Calculated properties

| formula | system | functional | remark | result |
|---|---|---|---|---|
| cleavage of the Si–O bond by aqueous HF₂⁻ in the SiF₃-OSi(OH)F₂ cluster model of SiO₂ | 3 further explicit waters, etchant at 1 mol/L, associative path | r2SCAN-D4/SMD//B3LYP-D4 | this method missed its lab check | Gibbs free energy of activation ΔG‡ at 25 °C for the greatest climb from the reactants or any previously reached minimum 19.8 kJ mol⁻¹; log₁₀(k_TST/s⁻¹) per bond (25 °C, [etchant] = 1 M) 9.3 |
| aqueous cleavage of the Si-C bond of SiF-CH2 at a corner of the cage Si4(CH2)6, whose other corners bear H (a cluster model of SiC) by HF2⁻ | 3 further explicit waters, etchant at 1 mol/L, an alternative to the lowest path found, direct path with no adduct | LC-ωPBE-D3(BJ)/SMD//B3LYP-D4 | this method missed its lab check | Gibbs free energy of activation ΔG‡ at 25 °C for the greatest climb from the reactants or any previously reached minimum 180.8 kJ mol⁻¹ |
| Hf(OH)₃–OHf(OH)₃ + H2O (aqueous Hf–O cleavage, HfO₂ cluster model) | 3 further explicit waters, in pure water, hydrolysis | LC-ωPBE-D3(BJ)/SMD//B3LYP-D4 | this method missed its lab check; the metal has fewer neighbors than in many solids, so may react far more easily than its film; the metal may hold too few waters; ωB97M-V's barriers on metals are below measured ones; forms with a further bridge, which can be much lower, were left out | Gibbs free energy of activation ΔG‡ at 25 °C for the greatest climb from the reactants or any previously reached minimum 65.4 kJ mol⁻¹; log10 of the per-bond transition state theory rate in s⁻¹ at 25 °C in pure H2O 1.3 |
| aqueous oxidation of the Si-Si bond of SiH2(OH)-SiH2PH2 (a cluster model of phosphorus-doped silicon) by H2O2 | 3 further explicit waters, etchant at 1 mol/L, multistep oxidation | LC-ωPBE-D3(BJ)/SMD//B3LYP-D4 | this method missed its lab check | Gibbs free energy of activation ΔG‡ at 25 °C for the greatest climb from the reactants or any previously reached minimum 111.6 kJ mol⁻¹; log₁₀(k_TST/s⁻¹) per bond (25 °C, [etchant] = 1 M) -6.8 |